First-principles data

Calculations on interstitial Si in 3C-SiC (space group F-43m) (net spin 0 μB at charge +4 and 1 μB at charge +3) with DD-r²SCAN (remark: from an extrapolated curve; such barriers missed their lab check, and real ones can be far lower) yield a classical capture barrier from the configuration-coordinate curves (electron capture at charge +4) of 1.31 eV and a classical capture barrier from the configuration-coordinate curves (hole capture at charge +3) of 1.62 eV.
Calculations on GaInS2Se in a single α-In2Se3-type layer with bottom-up stacking S, Ga, Se, In, S (polar form with its fourfold metal at the bottom, uniform polarization reversal at fixed lattice, starting from fourfold metal below and sixfold above, s = path length over all atoms) with r²SCAN+rVV10 (remark: not checked against measurements) yield an electrostatic potential step at s = 2.3 Å (vacuum above minus below) of -0.45 V, an electrostatic potential step at s = 2.65 Å (vacuum above minus below) of 0.07 V, an electrostatic potential step at s = 2.99 Å (vacuum above minus below) of 0.60 V, an electrostatic potential step at s = 3.34 Å (vacuum above minus below) of 0.96 V, an electrostatic potential step at s = 3.67 Å (vacuum above minus below) of 1.14 V and an electrostatic potential step at s = 4.02 Å (vacuum above minus below) of 1.23 V.
With transition-state theory on PBEsol with r²SCAN+rVV10's prefactor, we obtain for a single Ag adatom at a close-packed step of Ir(100) (remark: the same calculation in r2SCAN+rVV10 missed its lab check on barriers) a rate per path of hopping along the step's foot (25 °C) of 2e+06 s⁻¹, a rate per path of hopping along the step's foot (100 °C) of 3.4e+07 s⁻¹, a rate per path of hopping along the step's foot (250 °C) of 8.8e+08 s⁻¹ and a rate per path of hopping along the step's foot (400 °C) of 5.4e+09 s⁻¹.
With r²SCAN, we obtain for V2AlC (space group P63/mmc) (MAX-phase structure, in tension along [2-1-10], other stresses relaxed) (remark: run without spin, though a magnetic state lies lower at the highest stress) a strain energy (at 15% tensile strain) of 186.2 meV/atom and a strain energy (at 17.5% tensile strain) of 239.2 meV/atom.
Calculations on a SnSSe (Se-Sn-S from the bottom) on HfSe2 bilayer sliding from AbC AcB to AbC BaC stacking (stacking sequence read from the bottom up, capital letters denote anions, lattice-matched by strain) with HSE06-D3(BJ) on r²SCAN+rVV10 geometries (remark: not checked against measurements) yield a change in the electrostatic potential step (vacuum above minus below) of -72.5 mV and a switchable 2D polarization (half the magnitude of the change in the vertical dipole per area) of 0.321 pC/m.
Calculations on a surface O atom (bonded to 2 Hf, and to Si of the adsorbate; 0.1 Å above the adsorbate-free surface's top heavy atom) beside the adsorbed product of the step SiH2(NEt2)2 → SiH2(NEt2)* + NEt2* on bare (-111) surface of monoclinic HfO2 (coverage = 0.76/nm2) with PBEsol ΔSCF on r²SCAN+rVV10 geometries (remark: its lab check passed, but had no case like this; the product may have lower forms) yield a core-level O 1s binding energy (from the vacuum level of the adsorbate-free surface, calibrated to one measured line) of 536.54 eV and a core-level O 1s binding-energy shift (relative to the substrate's own line) of 0.89 eV.
With rev-vdW-DF2, we obtain for SiHCl2* on Ni/Si-terminated NiSi(111) bearing 1.3 pre-adsorbed N,N′-diisopropylacetamidinate (iPr-amd) ligands per nm² (1.54 nm² cell, iPr-amd: N,N'-diisopropylacetamidinate) a shortest bond from adsorbate Si to surface Si of 2.36 Å, a Cl-Si bond length within the adsorbate of 2.10 Å and a Si-H bond length within the adsorbate of 1.49 Å.
With harmonic transition-state theory on optB88-vdW//rev-vdW-DF2, we obtain for the reaction Rh(EtCp)(cod)* → Rh(cod)* + (EtCp)* on Rh(111) precovered with 5.7 CO per nm² (1.57 nm² cell, cod: 1,5-cyclooctadiene) (remark: the same calculation in rev-vdW-DF2 missed its lab check on clean surfaces' barriers; the saddle is mainly another motion than the bond's breaking; may be too fast, as any rise to the separated fragments isn't counted) a log10 of the forward rate constant in s⁻¹ (200 °C) of 9.2, a log10 of the forward rate constant in s⁻¹ (300 °C) of 9.7 and a log10 of the forward rate constant in s⁻¹ (400 °C) of 10.1.
With rev-vdW-DF2//r²SCAN+rVV10, we obtain for the reaction 1/2 Br2(g) → Br(surface) on Br-covered CoSi2(111), Si-Co-Si trilayer terminated (12.8 Br per nm², starting from the bare surface) (1.10 nm^2 surface supercell) (remark: not checked against measurements; a rebuilt layer, which a real surface needn't reach) a mean reaction energy (from zero up to this coverage) of -1.32 eV and a mean reaction energy (from 8.2 per nm² up to this coverage) of -0.65 eV.
With r²SCAN+rVV10, we obtain for a shorted capacitor of tetragonal (P42/nmc) HfO2 (100) between Ru(0001) electrodes (8 cation planes thick, clamped to the polar phase's lattice, pseudocubic indices, fourfold axis in the plane along the polar phase's long axis, hcp Ru strained to fit the film, abrupt single-domain model, at the narrower of its two interfaces) (remark: not checked against measurements; the electrode is strained by up to 6.4%; the film's middle turned polar; the film reconstructed here) a distance from the film's outermost cations to the electrode's first plane of 2.60 Å, a buckling of the electrode's first plane of 0.26 Å, a Bader charge of the nearer half of the electrode of -0.97 e/nm², a mean Bader charge of the film's outermost O of -1.22 e and a greatest height of the film's O beyond its outermost cations of 0.97 Å.
With HISS, we obtain for the Si dangling bond backed by N_2O, with added Cl, in the interface region of Si2N2O on a Si(001) substrate (in the amorphous Si2N2O, 3.4 Å away from interface 2) (remark: one site in one model; the site was built around H, so may be tight; a lower structure may be missing; not checked against measurements) a binding energy (positive if bound) relative to a free Cl atom (charge 0 before and after) of 2.58 eV, a binding energy (positive if bound) relative to a free Cl atom (Fermi level at the VBM of Si) of 0.59 eV, a binding energy (positive if bound) relative to a free Cl atom (Fermi level at mid-gap of Si) of 1.29 eV and a binding energy (positive if bound) relative to a free Cl atom (Fermi level at the CBM of Si) of 2.00 eV.
Calculations on an O atom (in C4H13N2O3Si; bonded to O and Si) of the adsorbed product of the step O-SiH(NMe2)2* + O3 → O-Si(NMe2)2(OOOH)* (earlier: SiH(NMe2)3 binds at O-H and loses NMe2 as HNMe2) on (101) face of alpha-cristobalite SiO2 carrying 4.9 hydroxyls per square nanometre as single silanols (coverage = 0.61/nm2) with r²SCAN ΔSCF on r²SCAN+rVV10 geometries (remark: not checked against measurements; the product may have lower forms) yield an initial-state part of the O 1s shift (relative to O bonded to O in gaseous O3) of -1.44 eV.
Calculations on the wet-etch step in which aqueous OH⁻ breaks the Si-O bond of the SiO2 cluster model SiF3-OSi(OH)3 (with 2 extra explicit water molecules and 1 M etchant, via an associative route) with ωB97M-V/C-PCM//B3LYP-D4 (remark: this method missed its lab check) yield a Gibbs energy barrier at 25 °C (largest rise from the reactants or any minimum reached first) of 76.0 kJ/mol and a log10 of the Eyring rate per bond in s⁻¹ (25 °C, 1 mol/L of etchant) of -0.5.
Calculations on the (Si_Zr–V_O) defect complex in monoclinic ZrO2 (space group P2_1/c) (charge +1, spin 1/2, on the O site with 3 Zr at a mean 2.09 Å, about C1 symmetry, nucleus: O with 1 Si at 1.68 Å and 2 Zr at 2.20 to 2.24 Å, 3.78 Å from the atom with the most spin) with PBEsol on HSE06 geometries (remark: this charge is never the stable one) yield an isotropic ¹⁷O hyperfine coupling a of -5.23 MHz, an axial ¹⁷O hyperfine coupling b (A∥ = a + 2b) of -1.30 MHz, a quadrupole coupling eQVzz/h of ¹⁷O of -3.96 MHz and a net spin on the atom (in its Voronoi cell) of 0.019 electrons.
Calculations on Ar_i diffusion in Ti2AlC (space group P6_3/mmc) (on the way Ar takes a site of Al and pushes that atom out, in the fastest direction, within the (001) plane, under 1 bar of Ar, as if the solution stayed dilute and no compound formed) with r²SCAN+rVV10 + harmonic transition-state theory on rescaled r²SCAN geometries and vibrations (remark: not checked against measurements; one hop wasn't confirmed by a DFT saddle, so a barrier may be higher; a lower path may have been missed) yield a log10 of the permeability in atoms/(m s) (100 °C) of -70.2, a log10 of the permeability in atoms/(m s) (400 °C) of -32.0 and a log10 of the permeability in atoms/(m s) (800 °C) of -14.3.
Calculations on near-interface trivalent silicon (two Si back bonds, one O back bond), HfO2 on Si(001) (0.6 Å into the Si from interface 2, the lower (001) face of Si against HfO2, total charge -1, reaction: Si-H + H in a bond of the channel → bare Si + H2) with r²SCAN (remark: one path at one site in one model; the bonds that change differ from those named; an end point may not be fully relaxed; the reactants have a lower arrangement; the same calculation in HSE06 missed its lab check) yield an energy of the initial state relative to the neutral dangling bond alone, H2 in the gas and an electron at the conduction edge of Si of -0.08 eV.